a free-standing (010) film of 2 cation layers cut from polar orthorhombic (Pca21) ZrO2, polar axis c, with 2 × (O replaced by 2 F) on each face per 27 Å² cell | r2SCAN+rVV10 (remark: not checked against measurements; the film left that phase as it relaxed, and what it became depends on the search; the k-mesh can miss a band edge) | IP (average of both sides) 7.97 eV | depth of the conduction band minimum below the vacuum level, averaged over both faces 3.26 eV | computed band gap Eg (counting any surface states) 4.71 eV